Computed values

1. TiRbTe2 (R-3m, No. 166): r2SCAN ΔE_f -1.02 eV per atom
2. Cr2BiI3 (C2/m, No. 12): r²SCAN+rVV10 total magnetic moment per atom 0.00 μ_B/atom
3. C6H4N6Se2 (P-1, No. 2): r²SCAN+D4 total magnetic moment per atom 0.00 μ_B/atom
4. Cu5O4 (Cmmm, No. 65): r²SCAN+U ΔE_f -0.65 eV per atom